Calculated properties

rev-vdW-DF2 predicts that Cd₂Si₂Sb₃I₃ (space group No. 8) (in the unit cell of Cd₂Si₂As₃I₃) has a density of states within about 0.2 eV of the Fermi level of 0.392 states/eV per atom. LDA predicts that L12 MgAg₃ (space group No. 221) has a density of states within about 0.2 eV of the Fermi level of 0.277 states/eV per atom and a mean Fermi velocity of 11.98 10⁵ m/s. PW91 predicts that TaNbAl6 (space group C2/m) (at 4 GPa) has a density of states within about 0.2 eV of the Fermi level of 0.129 states/eV per atom. PBEsol predicts that Mo3Nb2Cr3N8 (space group Pm) (remark: not the ground state) has a mean distance from the Mo site to its 6 nearest neighbours of 2.163 Å. PBEsol predicts that ordered Sn₀.₅Si₀.₅O₂ (space group No. 15) (remark: doubtful) has a hole mass (harmonic mean over directions) of 1.838 m_e. PBEsol gives a sheet of tungsten sulfoselenide a calculated band gap of 1.65 eV. optB88-vdW predicts that ordered BaZr₀.₅Hf₀.₅O₃ (space group No. 225) (in the unit cell of Ba₂ZrTiO₆) has a calculated band gap of 3.51 eV. LDA predicts that rock salt strontium selenide (+3% (001) biaxial strain) has a lowest optical phonon at the zone centre (negative if imaginary) of 113.4 cm⁻¹, a mean electronic relative permittivity of 5.425, a long-wavelength refractive index (mean over directions) of 2.329 and a birefringence (extraordinary less ordinary index) of 0.018. In experiments on unstrained SrSe (Fm-3m), the refractive index is 2.22 (at 589 nm). In experiments on unstrained SrSe (rock-salt, Fm-3m), the electronic permittivity is 4.8. MS2 predicts that rock salt hafnium carbide (-1% (110) biaxial strain) has a calculated band gap of 0.00 eV. MACE-MPA-0 (machine-learned potential) gives Sc₂Ru₃Ni₃C₂ (space group No. 115) (+1% (001) biaxial strain) a volume of 12.8 Å³/atom. PBEsol predicts that Ga₅AlP₃As₃ (space group No. 8) (+2% uniaxial strain parallel to [100]) has a hole mass (harmonic mean over directions) of 0.159 m_e, an energy relative to the unstrained cell of 2.446 meV/atom and a uniaxial stress, positive in tension of 1.863 GPa. r²SCAN predicts that KEuHfNbO₆ (space group No. 129) (remark: doubtful: it includes the strain energy of another functional's geometry) has an energy of formation of -3.18 eV/atom.